Computed values

distorted, bare (100) slab of cubic TaN, surface N atom (bonded to 4 Ta, and to Si of the adsorbate; 0.4 Å above the adsorbate-free surface's top heavy atom) beside intact adsorbed SiH2I2, 0.65 nm⁻² coverage
functional: RPBE ΔSCF on r²SCAN+rVV10 geometries
remark: its lab check passed, but had no case like this; the thin slab distorts; the surface is metastable, as it has a lower form; the slab is probably too thin, so it may be 0.4 eV off; at best metastable, as a reacted form is lower
BE(N 1s) relative to the Fermi edge with single-line experimental calibration: 398.40 eV
ΔE_B(N 1s) relative to the substrate line: -0.05 eV

NH2- and NH-covered beta-phase Si3N4(0001) (6.0 and 6.0 per nm², respectively), N atom (in a molecule with no bond to the surface; bonded to 2 C and Hf; one of 3 alike) of intact adsorbed HfCp(NMe2)3, 0.67 nm⁻² coverage
functional: HSE06 ΔSCF on r²SCAN+rVV10 geometries
remark: its lab check passed, but had no case like this
N 1s BE (vs. E_vac of the adsorbate-free surface, one-point calibration to experiment): 402.20 eV
ΔE_B(N 1s) relative to the substrate line: 1.76 eV